{"compound": "Zn₄AsS₂Cl(110) surface", "space_group": "I4̄", "method": "DFT (r2SCAN)", "specific surface energy [J m⁻²]": 0.73}
{"compound": "ReBaAsO₇", "space_group": "P2₁", "method": "DFT (r2SCAN)", "net magnetization [μB per atom]": 0.00}
{"compound": "Ba2HfO4", "space_group": "I4/mmm", "method": "r2SCAN+U", "net magnetization [μB per atom]": 0.00}
{"compound": "Ca₂TaP₃O₁₂", "space_group": "Fddd", "method": "DFT (r2SCAN)", "formation energy from the elements [eV per atom]": -2.88}